DFT results

| Compound | Case | Method | Remark | ε<sub>∞</sub>,aa | ε<sub>∞</sub> along b | Optical dielectric constant along the c axis |
|---|---|---|---|---|---|---|
| Ruddlesden-Popper phase Sr<sub>4</sub>Ti<sub>3</sub>O<sub>10</sub> | (001) film at +2% biaxial strain, space group Aea2, the ideal Ruddlesden-Popper cell's axes a ≤ b | PBEsol on r2SCAN+rVV10 geometries | this method missed its lab check | 5.40 | 5.40 | 5.45 |